First-principles data

Task: estimate the DFT-PBEsol result for MgNi2Pd2Ag4 (space group No. 71).
Answer: formation energy 0.0 eV per atom

Task: estimate the optB86b-vdW result for Y3Ru2Zn (space group No. 123) (remark: doubtful: it includes the strain energy of another functional's geometry).
Answer: formation energy -0.4 eV per atom

Q: What does DFT-PBEsol give for FeCoRh2As4 (space group No. 9)?
A: The formation energy is -0.4 eV per atom.

Task: estimate the r²SCAN+rVV10 result for Rh5Ni4 (space group I4/mmm) (remark: doubtful: it includes the strain energy of another functional's geometry).
Answer: formation energy 0.0 eV per atom

Q: What does MACE-MPA-0 (machine-learned potential) give for Co2Ni7 (space group No. 162)?
A: The formation energy is 0.0 eV per atom.

Q: What does r²SCAN+SOC give for WSnS2Se2 (space group No. 8) (remark: doubtful: it includes the strain energy of another functional's geometry)?
A: The formation energy is -0.3 eV per atom.

Task: estimate the r²SCAN-L result for HfVGa (space group P4/nmm) (remark: doubtful: it includes the strain energy of another functional's geometry).
Answer: formation energy -0.4 eV per atom

Task: estimate the PET-OMat-S (machine-learned potential) result for TaWC (space group No. 164).
Answer: formation energy -0.3 eV per atom